First-principles data

Experiment gives MoB2 (P6/mmm) a formation enthalpy of -96.3 kJ/mol (hexagonal, 298 K). According to rVV10, α-MoB2 (space group P6/mmm) (remark: doubtful: it includes the strain energy of another functional's geometry) has a formation energy per atom of -0.2 eV/atom.